crystal, case, functional, remark, "E_removal (neutral F to infinite separation, unrelaxed) [eV]"
"Si(100)-(2×1), with one H on each dimer atom, then modified (H replaced by F: 0.8 per nm²)", "recoil ejection of F from the surface, kick along the outward normal to the F atom, which has 1 F-Si bond to the surface and is outermost, 1.18 nm² cell at 0 K", r²SCAN+rVV10 on r²SCAN geometries, the same calculation in r2SCAN missed its lab check on differences between elements' cohesive energies, 5.85